NbS₂, 2D sheet by GGA-PBE → average DOS within approximately ±0.4 eV of the Fermi level 0.528 states/eV per atom
CIY, 2D sheet by revPBE → average DOS within approximately ±0.4 eV of the Fermi level 0.237 states/eV per atom
Au₅CuSn₆ (P3̄m1), Zn at the Au position (Zn_{Au}) (site 2 of 3), x_Zn = 20% by GGA-PBE → average DOS within approximately ±0.4 eV of the Fermi level 0.357 states/eV per atom
N₃Ti₂W (C2/m) by TPSS → average DOS within approximately ±0.4 eV of the Fermi level 0.460 states/eV per atom
Fe₇MnN₂ (P4/mmm), neutral Fe-on-N antisite (Fe_{N}), supercell size: 40 atoms by GGA-PBE → average DOS within approximately ±0.4 eV of the Fermi level 0.997 states/eV per atom, electron spin polarization in an energy window around E_F -24.88 %, total magnetization of the cell 75.45 μ_B, maximum local spin moment 3.591 μ_B
MoNTi (P3m1), neutral vacancy on the Ti sublattice (V_{Ti}), supercell size: 27 atoms by GGA-PBE → average DOS within approximately ±0.4 eV of the Fermi level 0.535 states/eV per atom
Pt₃S₂Se₄ (P3m1), Br at the Se position (Br_{Se}) (site 4 of 4), x_Br = 6.25% by GGA-PBE → average DOS within approximately ±0.4 eV of the Fermi level 0.264 states/eV per atom
α-C₂La, B at the C position (B_{C}), substituted fraction x = 1/16 by r²SCAN → average DOS within approximately ±0.4 eV of the Fermi level 0.309 states/eV per atom
PdNiSi2 (Pmm2), C substituting for Si (next to 2 Ni, 4 Pd and 4 Si), 6.25% C by GGA-PBEsol → average DOS within approximately ±0.4 eV of the Fermi level 0.294 states/eV per atom
C15 Cu₂Mg, Li at the Cu position (Li_{Cu}), substituted fraction x = 1/16 by GGA-PBE → average DOS within approximately ±0.4 eV of the Fermi level 0.382 states/eV per atom
Co₈Nb₃ (C2/m) by GGA-PBE → average DOS within approximately ±0.4 eV of the Fermi level 1.168 states/eV per atom, electron spin polarization in an energy window around E_F -39.99 %, maximum local spin moment 0.982 μ_B
Mo₂Ta₃W (Amm2) by GGA-PBEsol → average DOS within approximately ±0.4 eV of the Fermi level 0.673 states/eV per atom, isotropic shear modulus μ (Hill approximation) 88.41 GPa, Hill-averaged Young's modulus 237.1 GPa, Poisson's ratio (Hill) 0.341
BiCu₃Sn₂ (P3̄m1) by WC → average DOS within approximately ±0.4 eV of the Fermi level 0.401 states/eV per atom
S₂SnTe₂Zr (P3m1), Ta at the Zr position (Ta_{Zr}), substituted fraction x = 1/4 by PBE+D3(BJ) → average DOS within approximately ±0.4 eV of the Fermi level 0.410 states/eV per atom
NiSi₄Ti₃ (Pm) by GGA-PBEsol → average DOS within approximately ±0.4 eV of the Fermi level 0.519 states/eV per atom
ordered Sn₀.₃₇₅Si₀.₆₂₅ (R3m), neutral vacancy on the Si sublattice (V_{Si}) (site 3 of 5), supercell size: 32 atoms by optB88-vdW → average DOS within approximately ±0.4 eV of the Fermi level 0.083 states/eV per atom
C₃Ge₂Si₃ (P3m1) by GGA-PBE → average DOS within approximately ±0.4 eV of the Fermi level 0.145 states/eV per atom
CHf₂N (P3̄m1) by GGA-PBEsol → average DOS within approximately ±0.4 eV of the Fermi level 0.295 states/eV per atom
Hf3CN2 (P-3m1), neutral Hf vacancy (next to 6 N), 24-atom cell by optB88-vdW → average DOS within approximately ±0.4 eV of the Fermi level 0.164 states/eV per atom
WC-type NbN (P-6m2), neutral N vacancy, 36-atom cell by PBE+rVV10L (remark: doubtful) → average DOS within approximately ±0.4 eV of the Fermi level 0.227 states/eV per atom
BaRh2 (Fd-3m), Rb substituting for Ba, 1 in 8 by r²SCAN → average DOS within approximately ±0.4 eV of the Fermi level 1.275 states/eV per atom
rhombohedral Bi (R-3m), Sb substituting for Bi, 12.5% Sb by GGA-PBEsol (remark: doubtful) → average DOS within approximately ±0.4 eV of the Fermi level 0.243 states/eV per atom
AuLa (Cmcm), Y at the La position (Y_{La}), 25% Y doping, -0.5% biaxial strain in the (001) plane by GGA-PBEsol → average DOS within approximately ±0.4 eV of the Fermi level 0.816 states/eV per atom
AuBeSb (Cmc2₁), Mg at the Au position (Mg_{Au}), substituted fraction x = 1/8 by LDA → average DOS within approximately ±0.4 eV of the Fermi level 0.199 states/eV per atom